the gas-phase dissociation InMe2(SiCl3) → InMe2 + SiCl3 was studied in ωB97M-V//ωB97X-D3(BJ) (remark: not checked against measurements), where its bond dissociation energy D_0 equals 2.87 eV.

Cl atom loss from gaseous MoO2FCl to form MoO2F was studied in ωB97M-V//ωB97X-D3(BJ) (remark: not checked against measurements), where its bond dissociation energy D_0 equals 4.16 eV.

F atom loss from gaseous TaF5(PH3) to form TaF4(PH3) was studied in PBE0-D3(BJ)//ωB97X-D3(BJ) (remark: not checked against measurements), where its bond dissociation energy D_0 equals 6.03 eV.

the gas-phase dissociation SiH(SH) → SiH + SH was studied in CCSD(T)//ωB97X-D3(BJ) (remark: not checked against measurements), where its bond dissociation energy D_0 equals 3.77 eV.